First-principles data

When HgTi₂I₆ (C2/m) is calculated with HSE, the calculated bandgap is 1.41 eV.
We ran r²SCAN on Hf₂PtAu₃ (P4mm) and found that its formation energy per atom is -0.81 eV atom⁻¹.
We ran r²SCAN on ScGa₂ (Cmmm) and found that its small-sphere absorption in water over the 400–700 nm range is 12 μm²/μm³ and its small-sphere absorption in water over the 700–1350 nm range is 4.5 μm²/μm³.
We ran r²SCAN on ordered Hf₀.₅Ti₀.₅O₂ (I4̄m2) and found that its ⟨q_Bader⟩(Hf) is 2.73 e, its ⟨q_Bader⟩(Ti) is 2.38 e and its ⟨q_Bader⟩(O) is -1.28 e.